Simulation summary

With r2SCAN meta-GGA, we obtain for Al2B5 (space group Cmmm, no. 65) a net magnetic moment μ of 0.00 μB per atom.

Calculations on NbSn2Bi (space group Pbcm) with r²SCAN+rVV10 yield a net magnetic moment μ of 0.00 μB per atom.

With r2SCAN meta-GGA, we obtain for Be2PCl (space group I-42d) a net magnetic moment μ of 0.00 μB per atom.

With r²SCAN+rVV10, we obtain for PtSc2S4 (space group R-3m, no. 166) (remark: the magnetic order is undecided) a net magnetic moment μ of 0.28 μB per atom.